Simulation summary

Au2 F6 Ti1 (P-31m, no. 162) by PBEsol -> computed energy band gap 0.54 eV
ordered BaMg₀.₇₅Zn₀.₂₅Ge (I-42m, no. 121) by r2SCAN+SOC -> average DOS within approximately ±0.4 eV of the Fermi level 0.124 states/eV per atom
AlTiPt6 (P4/mmm), on the lattice of MgTiPt6 by r²SCAN -> phonon contribution to the basal-plane electrical resistivity at 300 K 33.44 μΩ·cm, phonon contribution to the c-axis resistivity at 300 K 31.51 μΩ·cm, e-ph coupling constant 0.294, electron mean free path at 300 K 6.113 nm
B2 N1 P1 (R3m, no. 160) by PBEsol (remark: doubtful: the gap is so narrow that the bands may be crossed or inverted) -> computed energy band gap 0.06 eV